Calculated properties

Boltzmann equation in r2SCAN gives K2SiAs2 (#72) (temperature: 100) a mean lattice thermal conductivity at 100 K by the Boltzmann equation in r2SCAN of 4.82 W/(m K), a lattice thermal conductivity in its worst direction at 100 K by the Boltzmann equation in r2SCAN of 2.67 W/(m K), a ratio of the best direction's lattice thermal conductivity to the worst's at 100 K by the Boltzmann equation in r2SCAN of 3.03, a mean width of the phonons, as a share of their frequency, at 100 K by the Boltzmann equation in r2SCAN of 0.78 % and a share of the lattice thermal conductivity that is tunnelling between modes at 100 K by the Boltzmann equation in r2SCAN of 1.18 %.